formula, symmetry, case, method, remark, result
AgHgBi2As2, Pm, -, PET-OMat-S (machine-learned potential), -, minimum optical phonon frequency ω_min at the Γ point (imaginary modes negative) 35.65 cm⁻¹
LaBi4AgS8, R3m, fixed LaIn4AgS8 cell, r2SCAN, -, minimum optical phonon frequency ω_min at the Γ point (imaginary modes negative) -29.20 cm⁻¹
BaSr2SnO, P4/mmm, -, r2SCAN, -, density ρ 5.081 g/cc; average nearest-neighbor distance 2.842 Å; length of lattice vector a 5.227 Å; c 5.351 Å; average distance d_avg from Ba to the 2 nearest atoms 2.676 Å; average distance d_avg from Sr to the 2 nearest atoms 2.613 Å
YV2Al4, I4/mmm, fixed YNb2Al4 cell, HSE06, -, computed bandgap energy 0.0 eV
C3A (Ca3Al2O6), I4/mmm, -, r2SCAN+D3(BJ), without LO-TO splitting, highest optical phonon frequency at Γ 787 cm⁻¹
TiNbAl2, Pmn21, -, r2SCAN-L, -, computed bandgap energy 0.0 eV
VPt2Al, Fm-3m, -, OFR2, -, formation enthalpy -0.6 eV per atom
WMn2, Fd-3m, -, RPA@r2SCAN, -, formation enthalpy 0.0 eV per atom
ordered InAl0.5Ga0.5Se3, P1, -, HSE06, -, computed bandgap energy 1.9 eV
Zn3WN4, I-42m, -, HLE17, doubtful, directionally averaged hole effective mass (harmonic mean) 1.891 m_e
MoCo, P4/mmm, fixed MoIr cell, PBEsol, -, density of electronic states g(E) within roughly 0.2 eV on either side of the Fermi level 0.828 states/eV per atom; ⟨vF⟩ 4.343 10⁵ m/s; highest spin magnetic moment among all atomic sites 0.000 μ_B
GaIn4AsN4, Cm, -, r2SCAN+SOC, -, density of electronic states g(E) within roughly 0.4 eV on either side of the Fermi level 0.074 states/eV per atom
Sr2Ge, Fm-3m, -1% uniaxial strain along [111], MN12-SX, -, computed minimum direct band gap 0.839 eV
FrAu2CuSe2, C2/m, -2% axial strain in the [010] direction, HSE06, -, computed minimum direct band gap 2.461 eV
ordered Hg0.8Zn0.2S0.4Te0.6, R3m, -, r2SCAN, without LO-TO splitting, highest optical phonon frequency at Γ 266 cm⁻¹
ordered Sn0.5Ge0.5, Pmna, +2% axial strain in the [010] direction, HSEsol, -, energy relative to the unstrained structure 2.966 meV per atom; applied uniaxial stress (σ > 0 for tension) 1.743 GPa